{"compound": "PdCo2Sn4", "space_group": "C2/m", "system": "-0.8% biaxial strain in the (100) plane", "method": "DFT-r2SCAN", "longest distance from Sn to its first shell of neighbours [Å]": 3.242, "strain normal to the (100) plane [%]": 0.738}
{"compound": "monoclinic Cu4ZnCdSn2S8", "space_group": "C2, monoclinic", "system": "biaxially strained by -2% in the (001) plane", "method": "DFT-HSE06", "longest distance from Sn to its first shell of neighbours [Å]": 2.418, "strain normal to the (001) plane [%]": 1.680}
{"compound": "monoclinic SnF4", "space_group": "C2/c, monoclinic", "system": "external pressure of 3 GPa", "method": "HSE06+D3", "longest distance from Sn to its first shell of neighbours [Å]": 2.099, "change in volume [%]": -6.311}
{"compound": "monoclinic SnGe", "space_group": "C2/m, monoclinic", "system": "biaxially strained by -0.8% in the (001) plane", "method": "DFT-r2SCAN", "longest distance from Sn to its first shell of neighbours [Å]": 2.831, "strain normal to the (001) plane [%]": 0.537}
{"compound": "monoclinic Sn3GeSi8", "space_group": "Cm, monoclinic", "system": "under uniaxial strain of -0.75% in the [001] direction", "method": "DFT-r2SCAN", "longest distance from Sn to its first shell of neighbours [Å]": 2.724, "mean transverse strain [%]": 0.137}
{"compound": "monoclinic Ta2SnO6", "space_group": "C2/m, monoclinic", "system": "biaxially strained by -1.6% in the (001) plane", "method": "DFT-r2SCAN", "longest distance from Sn to its first shell of neighbours [Å]": 2.486, "strain normal to the (001) plane [%]": 1.593}
{"compound": "monoclinic Sn3PbO8", "space_group": "Pm, monoclinic", "system": "biaxially strained by +1% in the (001) plane", "method": "DFT-r2SCAN", "longest distance from Sn to its first shell of neighbours [Å]": 2.264, "strain normal to the (001) plane [%]": -1.305}
{"compound": "orthorhombic AgCu4CoSn2", "space_group": "Pmm2, orthorhombic", "system": "biaxially strained by +1% in the (010) plane", "method": "DFT-r2SCAN", "longest distance from Sn to its first shell of neighbours [Å]": 3.104, "strain normal to the (010) plane [%]": -1.799}
{"compound": "NiAgSn2", "space_group": "P21/m", "system": "-4.5% uniaxial strain along [010]", "method": "DFT-PBEsol", "longest distance from Sn to its first shell of neighbours [Å]": 3.459, "mean transverse strain [%]": 2.511}
{"compound": "monoclinic Cu4Cd2SnSiS2Se6", "space_group": "Cm, monoclinic", "system": "under uniaxial strain of +1% in the [001] direction", "method": "DFT-HSE06", "longest distance from Sn to its first shell of neighbours [Å]": 2.535, "mean transverse strain [%]": -0.381}
{"compound": "monoclinic Ir2SnPb7", "space_group": "Cm, monoclinic", "system": "biaxially strained by +1% in the (001) plane", "method": "DFT-r2SCAN", "longest distance from Sn to its first shell of neighbours [Å]": 2.722, "strain normal to the (001) plane [%]": -0.674}
{"compound": "SnSeO5", "space_group": "C2/c", "system": "at 1.5 GPa", "method": "DFT-r2SCAN", "longest distance from Sn to its first shell of neighbours [Å]": 2.140, "change in volume [%]": -2.495}
{"compound": "orthorhombic Co3Cu3Sn2", "space_group": "Pmmm, orthorhombic", "system": "under uniaxial strain of +2% in the [010] direction", "method": "DFT-PBEsol", "longest distance from Sn to its first shell of neighbours [Å]": 2.692, "mean transverse strain [%]": -0.681}
{"compound": "monoclinic Pd7Sn3", "space_group": "C2/m, monoclinic", "system": "biaxially strained by +1% in the (001) plane", "method": "DFT-r2SCAN", "longest distance from Sn to its first shell of neighbours [Å]": 3.464, "strain normal to the (001) plane [%]": -1.194}
{"compound": "Pb3SnSe3Te", "space_group": "Amm2", "method": "DFT-r2SCAN", "longest distance from Sn to its first shell of neighbours [Å]": 3.150}
{"compound": "orthorhombic Sr3SnTe4", "space_group": "Pmm2, orthorhombic", "system": "under uniaxial strain of -1% in the [001] direction", "method": "DFT-HSE06", "longest distance from Sn to its first shell of neighbours [Å]": 3.559, "mean transverse strain [%]": 0.246}